First-principles data

optB88-vdW//r²SCAN+rVV10 gives the reaction MoCl5 → MoCl4* + Cl* at a full inhibitor layer of (dimethylamino)trimethylsilane (bound by SiMe3(NMe2) + H* → SiC3H9* + C2H7N; 2.5 per nm²), less one molecule per cell, on amorphous HfO₂ with 6.7 OH/nm² (supercell area of 1.19 nm²) (remark: not checked against measurements; one patch of a glass that a learned potential made) an energy of the transition state with respect to the separated reactants of -0.50 eV, a surface reaction barrier starting from the adsorbed state of 1.59 eV, an inhibitor-induced shift in transition-state energy (inhibited minus uninhibited surface, each at its best site) of 1.86 eV and a reaction energy before product desorption, relative to the separated reactants of -1.13 eV.
HSE06-D3(BJ)//r²SCAN+rVV10 gives the reaction O-H* + Ru(C6H6)(chd) → O-Ru(C6H6)(chd·H)* (Ru(C6H6)(chd) = (benzene)(1,3-cyclohexadiene)ruthenium) at a full inhibitor layer of (dimethylamino)trimethylsilane (bound by SiMe3(NMe2) + H* → SiC3H9* + C2H7N; 2.8 per nm²) on amorphous SiO₂ with 4.1 OH/nm² (supercell area of 1.45 nm²) (remark: not checked against measurements; a spectator ligand has slipped on or left its metal; one patch of a glass that a learned potential made; the slab has a lower form) an energy of the transition state with respect to the separated reactants of 3.09 eV, a surface reaction barrier starting from the adsorbed state of 3.77 eV, an inhibitor-induced shift in transition-state energy (inhibited minus uninhibited surface, each at its best site) of 3.42 eV and a reaction energy before product desorption, relative to the separated reactants of 2.48 eV.
HSE06-D3(BJ)//r²SCAN+rVV10 predicts that the etch step (*Si)2SiBr2 + Br(g) → (*Si)SiBr3 + *Si• (Br• breaking the Si-Si back bond; once the site has reacted with 1 Br2) on (2×1)-reconstructed Si(100) carrying one Br on every dimer atom (cell area 1.18 nm²) (remark: this method missed its lab check on barriers; a barrierless path may exist; a lower path may exist; includes the strain of a crowded layer; one ligand starts as a bridge to another atom; other bonds change too; semilocal DFT tends to lower or remove radicals' barriers; the saddle covers only part of the step; without the halogen atom's spin-orbit coupling) has an E_TS − E_separated reactants of 0.28 eV.
rev-vdW-DF2//r²SCAN+rVV10 gives the reaction MoCl5 → MoCl4* + Cl* at a full inhibitor layer of benzotriazole (bound by benzotriazole → C6H5N3*; 2.0 per nm²), less one molecule per cell, on clean (110) surface of tungsten (supercell area of 1.48 nm²) (remark: not checked against measurements) an energy of the transition state with respect to the separated reactants of -5.99 eV, a surface reaction barrier starting from the adsorbed state of 0.21 eV, an inhibitor-induced shift in transition-state energy (inhibited minus uninhibited surface, each at its best site) of 0.15 eV and a reaction energy before product desorption, relative to the separated reactants of -6.10 eV.